{"compound": "ZnBa2H6", "space_group": "P-3m1, no. 164", "system": "(0001) plane strained biaxially by +2.4%", "method": "r2SCAN", "energy relative to the unstrained cell [meV/atom]": 5.232, "mean in-plane stress, positive in tension [GPa]": 2.516}
{"compound": "Cs2SeI4", "space_group": "I4/mmm, no. 139", "system": "(001) plane strained biaxially by -3%", "method": "PBEsol", "energy relative to the unstrained cell [meV/atom]": 4.177, "mean in-plane stress, positive in tension [GPa]": -0.503}
{"compound": "Al2B5N6P", "space_group": "R3m, no. 160", "system": "(0001) plane strained biaxially by +3%", "method": "r2SCAN", "energy relative to the unstrained cell [meV/atom]": 25.22, "mean in-plane stress, positive in tension [GPa]": 16.11}
{"compound": "AlBN2", "space_group": "Pm, no. 6", "system": "(100)-plane biaxial strain: +3.6%, cell clamped out of plane", "method": "rev-vdW-DF2", "energy relative to the unstrained cell [meV/atom]": 38.67, "mean in-plane stress, positive in tension [GPa]": 17.18}
{"compound": "ordered In0.25Ga0.75P0.5Sb0.5", "space_group": "P-4m2, no. 115", "system": "(001) plane strained biaxially by -3%", "method": "r2SCAN", "energy relative to the unstrained cell [meV/atom]": 15.95, "mean in-plane stress, positive in tension [GPa]": -3.437}
{"compound": "Al3VZr2", "space_group": "R-3m, no. 166", "system": "uniaxial strain ∥ [0001]: -2.4%", "method": "PET-OMat-S (machine-learned potential)", "energy relative to the unstrained cell [meV/atom]": 5.151, "uniaxial stress, positive in tension [GPa]": -3.803}
{"compound": "Na2CsNbO4", "space_group": "I-42m", "system": "-3% biaxial strain in the (001) plane, other dimensions held", "method": "vdW-DF3-opt2", "energy relative to the unstrained cell [meV/atom]": 13.35, "mean in-plane stress, positive in tension [GPa]": -4.170}
{"compound": "MgAgCsTe2", "space_group": "I-4m2, no. 119", "system": "uniaxial strain ∥ [100]: +1.5%", "method": "PBEsol+D3(BJ)-ATM", "energy relative to the unstrained cell [meV/atom]": 1.027, "uniaxial stress, positive in tension [GPa]": 0.729}
{"compound": "orthorhombic SiS2", "space_group": "Ibam, no. 72", "system": "+3% [100] uniaxial strain, lateral dimensions fixed", "method": "rVV10", "energy relative to the unstrained cell [meV/atom]": 1.084, "uniaxial stress, positive in tension [GPa]": 0.447}
{"compound": "chalcopyrite GaCuSe2", "system": "(110)-plane biaxial strain: +2.25%, cell clamped out of plane", "method": "r2SCAN", "energy relative to the unstrained cell [meV/atom]": 10.76, "mean in-plane stress, positive in tension [GPa]": 3.340}
{"compound": "wurtzite ZnSe", "space_group": "P63mc", "system": "+1% biaxial strain in the (11-20) plane", "method": "LDA", "energy relative to the unstrained cell [meV/atom]": 1.527, "mean in-plane stress, positive in tension [GPa]": 1.105}
{"compound": "ordered Ga0.5Al0.5N", "space_group": "R-3m, no. 166", "system": "uniaxial strain ∥ [11-20]: +0.8%", "method": "PET-OMat-S (machine-learned potential)", "energy relative to the unstrained cell [meV/atom]": 0.718, "uniaxial stress, positive in tension [GPa]": 3.109}
{"compound": "BaGeO3", "space_group": "R-3, no. 148", "system": "(11-20) plane strained biaxially by +0.5%", "method": "r2SCAN", "energy relative to the unstrained cell [meV/atom]": 0.346, "mean in-plane stress, positive in tension [GPa]": 0.782}
{"compound": "chalcopyrite AgGaS2", "space_group": "I-42d", "system": "-1.5% biaxial strain in the (110) plane", "method": "r2SCAN", "energy relative to the unstrained cell [meV/atom]": 3.194, "mean in-plane stress, positive in tension [GPa]": -1.584}
{"compound": "ordered In0.6Ga0.4P0.4Sb0.6", "space_group": "R3m, no. 160", "system": "+1% [0001] uniaxial strain, lateral dimensions fixed", "method": "PBEsol", "energy relative to the unstrained cell [meV/atom]": 0.935, "uniaxial stress, positive in tension [GPa]": 1.042}
{"compound": "ordered Ga0.25Al0.75N", "space_group": "P-4m2, no. 115", "system": "(100) plane strained biaxially by -1%", "method": "PET-OMat-S (machine-learned potential)", "energy relative to the unstrained cell [meV/atom]": 2.867, "mean in-plane stress, positive in tension [GPa]": -4.273}
{"compound": "KTe", "space_group": "Pbam", "system": "-0.8% biaxial strain in the (001) plane", "method": "LDA", "energy relative to the unstrained cell [meV/atom]": 0.549, "mean in-plane stress, positive in tension [GPa]": -0.340}
{"compound": "ordered InP0.8Sb0.2", "space_group": "I-4m2, no. 119", "system": "(001) plane strained biaxially by -3%", "method": "BEEF-vdW", "energy relative to the unstrained cell [meV/atom]": 12.71, "mean in-plane stress, positive in tension [GPa]": -2.436}
{"compound": "PdTlRbF3Br", "space_group": "Pm, no. 6", "system": "(001) plane strained biaxially by +1%", "method": "r2SCAN", "energy relative to the unstrained cell [meV/atom]": 0.624, "mean in-plane stress, positive in tension [GPa]": 0.444}
{"compound": "SnPbTe2", "space_group": "R3m, no. 160", "system": "uniaxial strain ∥ [1-100]: -2.4%", "method": "PBEsol", "energy relative to the unstrained cell [meV/atom]": 2.070, "uniaxial stress, positive in tension [GPa]": -0.822}
{"compound": "SbSeCl", "space_group": "C2/m", "system": "+3% biaxial strain in the (100) plane, other dimensions held", "method": "r2SCAN+D3(BJ)", "energy relative to the unstrained cell [meV/atom]": 8.084, "mean in-plane stress, positive in tension [GPa]": 1.456}
{"compound": "W2SO5", "space_group": "P4mm, no. 99", "system": "(110)-plane biaxial strain: +1.5%, cell clamped out of plane", "method": "r2SCAN+rVV10", "remark": "doubtful: it relaxed to a cell whose proportions differ from the given one's by over 8%", "energy relative to the unstrained cell [meV/atom]": 5.360, "mean in-plane stress, positive in tension [GPa]": 3.169}
{"compound": "SiN2", "space_group": "Pa-3, no. 205", "system": "uniaxial strain ∥ [110]: +0.5%", "method": "GFN1-xTB (tight binding)", "energy relative to the unstrained cell [meV/atom]": 0.376, "uniaxial stress, positive in tension [GPa]": 3.126}
{"compound": "anatase-type ZrO2", "system": "(110) plane strained biaxially by +1.2%", "method": "MS-B86bl", "energy relative to the unstrained cell [meV/atom]": 2.062, "mean in-plane stress, positive in tension [GPa]": 2.057}
{"compound": "ordered CuIn0.5Ga0.5S2", "space_group": "I-4, no. 82", "system": "uniaxial strain ∥ [110]: +0.75%", "method": "r2SCAN", "energy relative to the unstrained cell [meV/atom]": 0.308, "uniaxial stress, positive in tension [GPa]": 0.658}
{"compound": "Cd2SnSiP4", "space_group": "I-4", "system": "+1.2% biaxial strain in the (110) plane", "method": "PBEsol", "energy relative to the unstrained cell [meV/atom]": 2.752, "mean in-plane stress, positive in tension [GPa]": 1.592}
{"compound": "ordered Si0.25Ge0.75", "space_group": "R3m, no. 160", "system": "(0001) plane strained biaxially by +3%", "method": "r2SCAN+rVV10", "energy relative to the unstrained cell [meV/atom]": 22.58, "mean in-plane stress, positive in tension [GPa]": 5.198}
{"compound": "ordered Ge2.5Si0.5N4", "space_group": "F-43m, no. 216", "system": "(111) plane strained biaxially by -1.5%", "method": "PET-OMat-S (machine-learned potential)", "energy relative to the unstrained cell [meV/atom]": 8.331, "mean in-plane stress, positive in tension [GPa]": -9.266}
{"compound": "InSiTe3", "space_group": "P-31m, no. 162", "system": "uniaxial strain ∥ [1-100]: -1.6%", "method": "rVV10", "energy relative to the unstrained cell [meV/atom]": 1.564, "uniaxial stress, positive in tension [GPa]": -0.992}
{"compound": "Ag2O3", "space_group": "Fdd2, no. 43", "system": "(100) plane strained biaxially by -1%", "method": "optB88-vdW", "remark": "doubtful: it relaxed to a cell whose proportions differ from the given one's by over 8%", "energy relative to the unstrained cell [meV/atom]": 1.242, "mean in-plane stress, positive in tension [GPa]": -1.571}
{"compound": "33R-SiC", "space_group": "R3m", "system": "+3% biaxial strain in the (0001) plane", "method": "PBEsol", "energy relative to the unstrained cell [meV/atom]": 32.37, "mean in-plane stress, positive in tension [GPa]": 15.77}
{"compound": "Al2Co2Si", "space_group": "P-3m1, no. 164", "system": "uniaxial strain ∥ [0001]: +2%", "method": "MACE-MPA-0 (machine-learned potential)", "energy relative to the unstrained cell [meV/atom]": 4.245, "uniaxial stress, positive in tension [GPa]": 5.101}